{"formula": "Ta2SnSe4", "sg": "Imm2", "xc": "SOGGA", "remark": "doubtful: it includes the strain energy of another functional's geometry", "energy of formation [eV/atom]": -0.7}
{"formula": "In1 Sr1", "sg": "P63/mmc", "xc": "PET-OMAD-S (machine-learned potential)", "energy of formation [eV/atom]": -0.3}
{"formula": "Co2 Fe1 Ni1", "sg": "P4/mmm", "xc": "r2SCAN", "energy of formation [eV/atom]": -0.1}
{"formula": "MoFe3", "sg": "Pm-3m", "xc": "MS-B86bl", "energy of formation [eV/atom]": 0.1}
{"formula": "Al5 Ta1 Ti4", "sg": "P4/mmm", "xc": "SCAN+rVV10", "remark": "doubtful: it includes the strain energy of another functional's geometry", "energy of formation [eV/atom]": -0.4}
{"formula": "LaPtAlGe", "sg": "Cmcm", "xc": "r2SCAN", "energy of formation [eV/atom]": -1.1}
{"formula": "Ti2VAu", "sg": "P4/mmm", "xc": "RPA@r²SCAN", "energy of formation [eV/atom]": -0.2}
{"formula": "Bi2 Mg2 O8 Sr1", "sg": "R-3", "xc": "PBEsol", "energy of formation [eV/atom]": -1.7}
{"formula": "N3 Sc2 Sn1", "sg": "P-3m1", "xc": "HSE06", "remark": "doubtful: it includes the strain energy of another functional's geometry", "energy of formation [eV/atom]": -1.1}
{"formula": "Zr4RhGa", "sg": "P4/mcc", "xc": "N12", "remark": "doubtful: it includes the strain energy of another functional's geometry", "energy of formation [eV/atom]": -0.5}
{"formula": "Al4 Nb1 O10 Zr1", "sg": "Amm2", "xc": "SevenNet-l3i5 (machine-learned potential)", "energy of formation [eV/atom]": -2.9}
{"formula": "Cd1 Hg1 Mg1 Se3", "sg": "C2221", "xc": "PET-MAD-S 1.6+D3(BJ) (machine-learned potential)", "energy of formation [eV/atom]": -0.8}
{"formula": "TiCoNi2", "sg": "P4/mmm", "xc": "LDA", "remark": "doubtful: it includes the strain energy of another functional's geometry", "energy of formation [eV/atom]": -0.4}
{"formula": "Ge3 Pb2 Se5", "sg": "R-3m", "xc": "r²SCAN+rVV10", "energy of formation [eV/atom]": -0.3}
{"formula": "Hf3Ta2SbN6", "sg": "P3m1", "xc": "HSE06", "remark": "doubtful: it includes the strain energy of another functional's geometry", "energy of formation [eV/atom]": -1.1}
{"formula": "As1 Br2 Sb1 Sr4", "sg": "I-4m2", "xc": "r2SCAN", "energy of formation [eV/atom]": -1.8}